DFT results

Q: What does Boltzmann equation in r²SCAN+rVV10, with S's mass set to 101.3 give for CdGaSbS [Pmn2₁] (temperature: 300, mass of: S, mass: 101.3)?
A: The Tr(κ_ph)/3 at room temperature from the phonon Boltzmann equation at the r2SCAN level, with one atomic species assigned a different mass is 7.00 W/m-K, the maximum directional κ_L at room temperature from the r2SCAN phonon Boltzmann transport equation with one element's mass modified is 8.01 W/m-K, the lattice thermal conductivity along the least conductive direction at room temperature (BTE, r2SCAN, one element's atomic mass modified) is 6.09 W/m-K, the lattice thermal conductivity anisotropy κ_max/κ_min at room temperature with one element's mass changed (BTE, r2SCAN) is 1.31, the orientationally averaged lattice thermal conductivity κ_l at room temperature with monoisotopic elements and mass substitution on one species (Peierls–Boltzmann equation, r2SCAN) is 7.09 W/m-K and the mean phonon Γ/ω at room temperature (r2SCAN BTE, atomic mass of one species altered) is 1.10 %.

Q: What does r²SCAN give for Mg₅Ga₆ [Cmmm]?
A: The net spin moment is 0.00 μB/atom.

Task: estimate the r²SCAN result for the (001) surface of CaGe3Se4 [Pm] (remark: may be polar).
Answer: surface energy 0.19 J/m2

Q: What does r²SCAN give for Pr₂C₂H [P2₁/m] (remark: 4f moments left out)?
A: The net spin moment is 0.00 μB/atom.

Task: estimate the r²SCAN result for Ba₂RhCu [P6₃/mmc].
Answer: r2SCAN resistivity of a square wire of width 8 nm at room temperature, including any spin-orbit correction 51.1 uOhm cm, electron transport relaxation time τ_tr at room temperature (Drude model, r2SCAN, incl. any SOC correction) 49.3 fs, Ziman resistivity ρ_e-ph at T = 77 K (r²SCAN plus SOC correction, if any) 5.02 uOhm cm, unscreened plasma frequency ω_p from the r²SCAN functional 2.07 eV, temperature coefficient of the phonon-limited resistivity at room temperature (r2SCAN, with any spin-orbit correction) 0.343 % per K and ρ_max/ρ_min over directions (r2SCAN, SOC-corrected where applicable) 1.58

Task: estimate the Boltzmann equation in the hybrid HSE06 result for CuAu-ordered InAlAs2 [P-4m2].
Answer: anisotropy factor κ_lat(max)/κ_lat(min) at room temperature from the BTE with the HSE06 hybrid functional 1.34, HSE06-BTE phonon thermal conductivity at room temperature, minimised over all directions 21.27 W/m-K, average frequency-normalised phonon broadening at room temperature at the HSE06 level 0.4 % and mean phonon thermal conductivity at room temperature from Boltzmann transport with the HSE06 hybrid functional 26.15 W/m-K

Q: What does HSE give for CuCr2O4 [I41/amd]?
A: The κ-weighted median phonon MFP (HSE06, BTE, 300 K) is 17.2 nm and the four-phonon scattering fraction for heat-carrying phonons at room temperature (BTE, HSE06) is 6.8 %.

Q: What does r²SCAN give for ScCoP [Pnma]?
A: The largest site-resolved magnetic moment is 0.99 μB, the magnetic polarization J is 0.25 T, the abs(P(E_F)) is 13 % and the energy of the lowest non-ferromagnetic order relative to the ferromagnetic state is 29 meV per magnetic atom.

Q: What does r²SCAN+D4 give for the (010) surface plane of SiTe [Cmc2₁]?
A: The valence band maximum below the vacuum level is 4.67 eV.

Q: What does r²SCAN give for the (111) surface of V2BC [Cmcm]?
A: The surface energy is 2.33 J/m2.

Task: estimate the r²SCANh result for SrBe₃O₄ [P6̄2c].
Answer: static k value 8.1

Q: What does r²SCAN give for Sc₄PtTe [Pnma]?
A: The theoretical density is 6.36 g/cm3, the energy relative to the most stable decomposition products is 10 meV/atom, the cohesive energy of the solid is 4.99 eV atom⁻¹ and the total DOS at the Fermi energy is 0.74 per eV per atom.

Task: estimate the r²SCAN+rVV10 result for the (10-1) surface of PtAu2Sn4 [C2/m].
Answer: surface energy 1.00 J/m2

Q: What does r²SCAN+U give for CuGeO₃ [R3̄]?
A: The E_form is -1.43 eV atom⁻¹.

Task: estimate the r²SCAN result for Mg₂CdTeSe₂ [Cmc2₁].
Answer: theoretical density 4.23 g/cm3, energy relative to the most stable decomposition products 46 meV/atom and cohesive energy of the solid 3.10 eV atom⁻¹

Q: What does optB86b-vdW give for MgAl₂Ge₂ [P3̄m1]?
A: The net spin moment is 0.00 μB/atom.

Task: estimate the r²SCAN result for the (100) surface of Sr7Pb3N2 [Cmmm].
Answer: WF 2.73 eV

Task: estimate the r²SCAN result for the (112̄4) surface plane of VCrB₄ [P6/mmm].
Answer: WF 4.92 eV

Task: estimate the r²SCAN+rVV10 result for RbSrTaS₄ [Pnma].
Answer: E_form -1.67 eV atom⁻¹

Q: What does r²SCAN+rVV10 give for In2SnS [I-42d]?
A: The net spin moment is 0.00 μB/atom.

Task: estimate the r²SCAN result for NaLaTiO4 [P4/nmm].
Answer: theoretical density 4.91 g/cm3, energy relative to the most stable decomposition products 2 meV/atom and cohesive energy of the solid 6.25 eV atom⁻¹

Task: estimate the r²SCAN result for Ca3VO6 [Cmc21].
Answer: lowest optical phonon frequency ω_opt(Γ) 103 cm-1

Q: What does r²SCAN give for Sc3Se2S2 [C2/m]?
A: The phonon-limited electrical resistivity at room temperature in the lowest-resistivity direction is 25.59 uOhm cm.

Task: estimate the r²SCAN result for the (111) surface plane of ordered CaGeAs₁.₅P₀.₅ [C2] (remark: perhaps lowered by a distortion).
Answer: surface energy 0.58 J/m2